Computed values

r2SCAN gives TlInPbBr2I2 [Cm, monoclinic] a computed Eg of 2.09 eV.
PBEsol predicts that V4GaGe [P4/mmm] has a formation enthalpy of -0.30 eV per atom.
PBEsol predicts that CsBaSrO6I [R3, rhombohedral] has a modulus of rigidity (Hill average) of 21.72 GPa, a VRH-averaged elastic modulus E of 56.89 GPa, a C11 of 78.59 GPa, a C12 of 22.39 GPa, a C13 of 39.11 GPa and a C33 of 98.83 GPa.
PET-OMat-S (machine-learned potential) predicts that Sr2MnO2Cl2 [I4/mmm, tetragonal] (uniaxial strain ∥ [001]: -0.8%) (remark: without LO-TO splitting) has a highest optical phonon frequency at Γ of 496 1/cm.
PBEsol predicts that Li3TaSe2Te2 [Cmm2, orthorhombic] has a total (electronic + ionic) dielectric constant of 4.8.
r2SCAN0 gives NaMgAs [F-43m] a computed Eg of 2.69 eV.
optB86b-vdW gives Lu4Si3GeS4 [I-42m] (remark: doubtful: it includes the strain energy of another functional's geometry) a formation enthalpy of -1.38 eV per atom.
PET-OMAD-S+D3(BJ) (machine-learned potential) predicts that ordered LiNbSe1.5S0.5 [P3m1, trigonal] (uniaxial strain ∥ [11-20]: +1.5%) has a strain energy per atom of 1.482 meV per atom and a uniaxial stress (tension positive) of 1.967 GPa.